compound	system	functional	remark	nearest surface Al distance from adsorbate Ti [Å]	intramolecular Ti–Br bond length of the adsorbed species [Å]
adsorbed TiBr on the aluminum-terminated (110) surface of Al3Ti already bearing 5.7 Al(CH3) per square nanometer	surface cell area 1.4 nm²	rev-vdW-DF2	the layer rearranges into a lower form than its reference; the search may have missed a lower arrangement of the layer	2.71	2.37